Calculated properties

Q: What does HSE06 on r2SCAN geometries give for a Ga atom (neighbours O at 1.84, 1.89 and 1.90 Å; H at 1.56 Å; nearest metal Ga at 3.03 Å; 1.56 Å from the defect) at an O vacancy holding one H (charge +1; as H on metal; the missing O was bonded to 3 Ga; nearest metals Ga at 1.9 Å, Ga at 2.2 Å, Ga at 2.3 Å, Ga at 3.3 Å and Ga at 3.7 Å) in amorphous Ga2O3 (a-Ga2O3) (remark: such values missed their lab check; a learned potential made the glass)?
A: The nuclear quadrupole coupling constant C_Q of ⁷¹Ga is 25.5 MHz and the electric field gradient asymmetry parameter is 0.77.

Task: estimate the ωB97M-V//PBE0-D3(BJ) result for the gas-phase reaction Sn(nPr)Cl3 → SnCl3 + nPr.
Answer: bond dissociation enthalpy at 298 K 277.6 kJ mol⁻¹, ΔrG (298 K, 1 bar) 222 kJ mol⁻¹, ΔrG (500 K, 1 bar) 182 kJ mol⁻¹ and ΔrG (700 K, 1 bar) 142 kJ mol⁻¹

Task: estimate the r2SCAN on r2SCAN+rVV10 geometries result for a C atom (bonded to 3 H and C; one of 2 alike) of intact adsorbed AlMe2(OiPr) on pristine RuAl (110) facet (1.00 nm⁻² coverage) (remark: at best metastable, as a reacted form is lower).
Answer: C Bader charge (ground state) -0.01 e, atoms-in-molecules (AIM) charge on C with the core vacancy present and its charge counted -1.11 e, adsorbate Bader electron gain in the core-hole state (overstates charge transfer) 0.45 and CLS_max − CLS_min for C 1s over like atoms (initial state) 0.08 eV

Task: estimate the HSE06 on r2SCAN geometries result for an O atom (bonded to 1 Ga and 2 Zn at 1.85 to 2.03 Å) in amorphous oxide with a metal composition of In:Ga:Zn = 1:1:2 (quenched sample no. 2, free of defects) (remark: such values missed their lab check; a learned potential made the glass).
Answer: electric quadrupole coupling constant C_Q of the O-17 nucleus -3.56 MHz

Task: estimate the RPBE on r2SCAN geometries result for the fault with slip vector ½ × 1/6[11-2] on (111) in a random fcc Al0.917Ag0.083 alloy (solute atoms not allowed to segregate) (remark: not checked against measurements).
Answer: γ-surface energy 144 mJ/m²

Task: estimate the r2SCAN meta-GGA result for a silicon dangling bond backed by one atom each of germanium, oxygen and silicon with added fluorine close to where HfO2/SiO2 meets Si0.5Ge0.5(001) strained to silicon (in Si0.5Ge0.5, 0.4 Å from interface 4 (lower (001) face of Si0.5Ge0.5, against SiO2)) (remark: one site in one model; the site was built around H, so may be tight; a lower structure may be missing; not checked against measurements).
Answer: energy released on binding a free F atom, with the defect in charge state 0 both before and after 6.36 eV, energy released on binding a free F atom when EF lies at the top of the Si0.5Ge0.5 valence band 6.36 eV, binding energy with respect to free atomic fluorine for a mid-gap Fermi level in Si0.5Ge0.5 (positive means favourable) 6.36 eV and F binding energy Eb (free-atom reference, positive if bound, EF at the Si0.5Ge0.5 CBM) 6.25 eV

Q: What does DD-r2SCAN give for a N_i center in wurtzite gallium nitride (overall spin moment 2 μB when the defect charge is +1, 1 μB when it is 0)?
A: The offset ΔQ of the potential energy curve minima for charge states +1 and 0 is 2.47 amu^½ Å and the maximum atomic displacement between charge states +1 and 0 is 0.32 Å.

Task: estimate the PBEsol ΔSCF on r2SCAN+rVV10 geometries result for a surface O atom (bonded to H and 2 Al, and to Hf of the adsorbate; donating 2 H bonds to O; 0.2 Å above the adsorbate-free surface's top heavy atom) beside intact adsorbed Hf(OEt)4 on hydroxylated α-Al2O3(0001) surface with 15.3 bridging OH groups per nm² (0.73 nm⁻² coverage) (remark: its lab check passed, but had no case like this).
Answer: O 1s binding energy (referenced to the vacuum level of the adsorbate-free surface, calibrated to one measured line) 536.03 eV and XPS chemical shift of O 1s from the substrate component 1.69 eV

Q: What does ωB97M-V//ωB97X-D3(BJ) give for the gas-phase dissociation CH2=C=O⁻ → CH2C⁻ + O (parent molecule: ketene) (remark: not checked against measurements; the ion is at best metastable)?
A: The D(0 K) is 6.50 eV.

Q: What does r2SCAN+rVV10 on rev-vdW-DF2 geometries give for an ordered monolayer of the phosphonic acid C8H19O3P (R-PO(OH)2 → RPO3H* + ½ H2, R = octyl) on bare Ta(110) (4.35 molecules per nm², 1 per cell) (remark: not checked against measurements)?
A: The monolayer formation energy per molecule from the uncoated substrate and the vapor (negative values favorable) is -3.87 eV and the bare-substrate work function is 5.01 eV.

Q: What does r2SCAN+rVV10 give for the reaction Mo(CO)6 → Mo(CO)5* + CO at a full inhibitor layer of benzotriazole (bound by benzotriazole + NH2* → C6H4N3* + NH3; 3.4 per nm²), less one molecule per cell, on amorphous Si3N4 with 4.3 NH2 and 4.3 NH per nm² (1.16 nm² cell) (remark: one patch of a glass that a learned potential made; the slab has a lower form)?
A: The Mo–N distance between the reacting atoms in the transition state is 2.94 Å and the Mo–C distance between the reacting atoms in the transition state is 2.83 Å.

Q: What does r2SCAN-D4/SMD//B3LYP-D4 give for acid hydrolysis of the Si–O bond in Si(OH)3-OHf(OH)3 (hafnium silicate cluster model) with H3O⁺ in aqueous solution (plus 3 explicit H2O, etchant conc. 1 M, proceeding associatively) (remark: this method missed its lab check; the metal has fewer neighbors than in many solids, so may react far more easily than its film; the metal may hold too few waters; forms with a further bridge, which can be much lower, were left out)?
A: The free energy of activation ΔG_act (25 °C, max. rise from reactants or any prior minimum) is 72.5 kJ mol⁻¹ and the base-10 logarithm of the per-bond Eyring rate in s⁻¹ at 25 °C and an etchant concentration of 1 mol L⁻¹ is 0.1.